crystal  space group  system  functional  PAW-sphere p spin population of the atom [electrons]
monoclinic ZrO2  P21/c  Mg on Zr's site next to N on O's site, charge 0, spin 1/2, on the O site with 3 Zr at a mean 2.09 Å, about C1 symmetry, nucleus: O with 1 N at 1.37 Å, 1 Mg at 2.16 Å and 1 Zr at 2.22 Å, 1.37 Å from the atom with the most spin  HSE06  0.145